rev-vdW-DF2 gives Li4ZnCdGe2S8 in Amm2 (remark: doubtful: it includes the strain energy of another functional's geometry) an E_mix (ref. Li2CdGeS4 and Li2ZnGeS4, both I-42m) of 4.880 meV atom⁻¹.